DFT results

DFT (LDA) run on Ag3InTiSe4 [P-43m, No. 215], neutral Ag vacancy (V_Ag), 36-atom cell, from the pure elements (remark: doubtful: it includes the strain energy of another functional's geometry) finished: formation energy = 0.91 eV
DFT-PBEsol run on bcc Fe finished: DOS within ~0.4 eV of E_F = 0.929 states/eV per atom, spin polarisation near the Fermi level = 35.86 %, highest spin moment of any atom = 2.127 μB [measured: ordered moment 2.2 μB (bcc, for Fe, 0 K, neutron diffraction)]